We ran MPB, on r2SCAN with the gap of HSE06 on MgAl2GeN4 [Pmn2_1, #31] and found that its minimum center-to-center spacing of two waveguides at a wavelength of 1310 nm is 2035 nm.
We ran MPB, on r2SCAN with the gap of G0W0 from r2SCAN on CaBe2N2 [I4/mcm, #140] (gap: G0W0, wavelength: 1310, height: 262) and found that its minimum center-to-center spacing of two waveguides at a wavelength of 1310 nm is 1974 nm.
When LaCuS2 [P21/c] is calculated with MPB, on r2SCAN with the gap of HSE06, the minimum center-to-center spacing of two waveguides at a wavelength of 1310 nm is 1148 nm.
We ran MPB, on r2SCAN with the gap of HSE06 on SrBe3O4 [P-62c] and found that its minimum center-to-center spacing of two waveguides at a wavelength of 1310 nm is 3505 nm.